First-principles data

Ti-In compound Ti5In [P-62m]
functional: r²SCAN
product of resistivity and electron mean free path along the least favourable axis: 21.6 ×10⁻¹⁶ Ω m²
degree of transport spin polarisation: 3 %

Sc-Ag-Zn compound Sc3Ag9Zn2 [Immm]
functional: r²SCAN
450 nm reflectance: 48 %
550 nm reflectance: 55 %
633 nm reflectance: 65 %
650 nm reflectance: 66 %

Na6MnF12 (sodium manganese fluoride) [P-1]
functional: HSE
magnitude of the largest Mn magnetic moment within atomic spheres: 2.54 μB
magnitude of the largest F magnetic moment within atomic spheres: 0.48 μB

Zr4NiAu [P4/mcc]
functional: r²SCAN
energy width ΔE of the hyperbolic window: 0.00 eV
average interband ε₂ between 800 and 2500 nm: 63

CrHfSnO6 (chromium hafnium tin oxide) [P-31c]
functional: r2SCAN+U shifted to the HSE06 gap
n_⊥c (λ = 589 nm): 2.79
refractive index along the c axis at 589 nm: 3.08

CsLi2Cd2F7 (cesium lithium cadmium fluoride) [Imm2]
functional: r²SCAN
m*_h,a: 0.76 m₀
m_h* along c: 0.81 m₀

SrSbO2F [P21/m]
functional: r²SCAN
energy separation between the two highest valence bands: 1.42 eV

BaSr2In2As4 [C2/m]
functional: r2SCAN+rVV10
energy above hull (E_hull): 90 meV per atom
cohesive energy (E_coh): 3.61 eV atom⁻¹
crystallographic density D_x: 5.35 g/cm^3

Mn-Ni-Cu compound MnNi14Cu [P4/mmm]
functional: r²SCAN
mean atoms-in-molecules (AIM) charge on Mn: 0.67 e
mean atoms-in-molecules (AIM) charge on Ni: -0.05 e
mean atoms-in-molecules (AIM) charge on Cu: 0.05 e

PaS2Cl [Cmcm]
functional: r2SCAN+rVV10 shifted to the HSE06 gap
refractive index at 589 nm for light polarized along a: 3.43
index of refraction along b at a wavelength of 589 nm: 2.83
refractive index along the c axis at 589 nm: 3.69

Y-Mg-Rh compound YMgRh4 [F-43m]
functional: r²SCAN
V_zz(Y): 0.00 ×10²¹ V/m²
V_zz(Mg): 0.00 ×10²¹ V/m²
V_zz(Rh): -1.63 ×10²¹ V/m²
EFG asymmetry parameter η at the Rh site: 0.00

Ba-Zn-Ga compound Ba4Zn3Ga [Pmm2]
functional: r²SCAN
remark: metallic, and in good metals electrons carry most of the heat
Pugh's ratio B/G: 2.24
longitudinal sound velocity v_L: 2.79 km s⁻¹
transverse sound velocity: 1.48 km s⁻¹
average acoustic velocity: 1.65 km s⁻¹
Debye characteristic temperature: 151 K
amorphous limit of the lattice thermal conductivity: 0.30 W/(m·K)